{"compound": "InGaZnO4 with an amorphous structure", "system": "O atom (bonded to 1 In, 2 Ga and 1 Zn at 1.90 to 2.25 Å), defect-free, quenched sample 3", "method": "r2SCAN with semicore states", "remark": "such values missed their lab check; a learned potential made the glass", "¹⁷O QCC (C_Q) [MHz]": 3.34}